[MACE-MPA-0+D3(BJ) (machine-learned potential)] AlGaAs2 [Cm], (010) surface, 6.0 Å film: surface energy γ = 0.79 J/m²
[r²SCAN+rVV10] rhombohedral Y2ScGaN4(11-20) surface [R3m], slab thickness = 8.2 Å: surface energy γ = 2.34 J/m²
[DFT (PBEsol)] tetragonal ScBS3(100) surface [I-4m2], slab thickness = 5.1 Å: surface energy γ = 0.97 J/m²
[DFT-LDA] bcc In(111) surface, slab thickness = 6.4 Å (remark: doubtful: it includes the strain energy of another functional's geometry): surface energy γ = 0.53 J/m²; vs experiment: In (I4/mmm): mean surface energy = 0.63 J/m² (generally measured just below the melting point)